Simulation summary

[r2SCAN] Ba₃N₂O₁₂Si₆ [P3̄]: separation between the self-trapped electron level and the bottom of the conduction band = 2.66 eV, self-trapping energy of the electron polaron = 0.18 eV, electron self-trapping energy at a metal or metalloid site = 0.18 eV
[r2SCAN] Ca3V2O8 [C2/m]: separation between the self-trapped electron level and the bottom of the conduction band = 2.01 eV, self-trapping energy of the electron polaron = 0.84 eV, electron self-trapping energy at a metal or metalloid site = 0.84 eV
[r2SCAN] As₂O₁₂STaY [Cc]: separation between the self-trapped electron level and the bottom of the conduction band = 2.08 eV, self-trapping energy of the electron polaron = 0.98 eV
[r2SCAN] Te2O5 [P21]: separation between the self-trapped electron level and the bottom of the conduction band = 1.43 eV, self-trapping energy of the electron polaron = 0.19 eV, energy level below the CBM of an electron self-trapped on Te = 1.43 eV
[r2SCAN] NbO(AsO4) [P4/n]: separation between the self-trapped electron level and the bottom of the conduction band = 0.76 eV, self-trapping energy of the electron polaron = 0.21 eV, electron self-trapping energy at a metal or metalloid site = 0.21 eV
[r2SCAN] ordered Hf₀.₅Zr₀.₅O₂ [P2₁]: separation between the self-trapped electron level and the bottom of the conduction band = 1.13 eV, self-trapping energy of the electron polaron = 0.38 eV, electron self-trapping energy at a metal or metalloid site = 0.38 eV
[r2SCAN] Na₂O₃Zr [C2/c]: separation between the self-trapped electron level and the bottom of the conduction band = 1.09 eV, self-trapping energy of the electron polaron = 0.24 eV, energy level below the CBM of an electron self-trapped on Zr = 1.09 eV
[r2SCAN] pyrochlore Lu2Ti2O7 [Fd-3m]: separation between the self-trapped electron level and the bottom of the conduction band = 1.58 eV, self-trapping energy of the electron polaron = 0.51 eV, energy level below the CBM of an electron self-trapped on Ti = 1.58 eV
[r2SCAN] BaO₃Ti [Amm2]: separation between the self-trapped electron level and the bottom of the conduction band = 0.89 eV, self-trapping energy of the electron polaron = 0.13 eV, energy level below the CBM of an electron self-trapped on Ti = 0.89 eV
[r2SCAN] O₆SrW₂ [C2/m]: separation between the self-trapped electron level and the bottom of the conduction band = 1.12 eV, self-trapping energy of the electron polaron = 0.50 eV, electron self-trapping energy at a metal or metalloid site = 0.50 eV
[r2SCAN] Sr2YNbO6 [P21/c]: separation between the self-trapped electron level and the bottom of the conduction band = 1.20 eV, self-trapping energy of the electron polaron = 0.33 eV, energy level below the CBM of an electron self-trapped on Nb = 1.20 eV
[r2SCAN] O₆Ti₂Zr [P1]: separation between the self-trapped electron level and the bottom of the conduction band = 1.22 eV, self-trapping energy of the electron polaron = 0.48 eV, electron self-trapping energy at a metal or metalloid site = 0.48 eV
[r2SCAN] CsNaS₃ [Cmc2₁]: separation between the self-trapped electron level and the bottom of the conduction band = 1.79 eV, self-trapping energy of the electron polaron = 0.56 eV, electron self-trapping energy at a metal or metalloid site = 0.00 eV
[r2SCAN] double perovskite Ba2MgWO6 [Fm-3m]: separation between the self-trapped electron level and the bottom of the conduction band = 1.26 eV, self-trapping energy of the electron polaron = 0.35 eV, electron self-trapping energy at a metal or metalloid site = 0.35 eV
[r2SCAN] mullite-type Al₄Bi₂O₉: separation between the self-trapped electron level and the bottom of the conduction band = 1.18 eV, self-trapping energy of the electron polaron = 0.15 eV
[r2SCAN] B₂CaHfO₆ [R3̄]: separation between the self-trapped electron level and the bottom of the conduction band = 1.77 eV, self-trapping energy of the electron polaron = 0.66 eV, energy level below the CBM of an electron self-trapped on B = 0.00 eV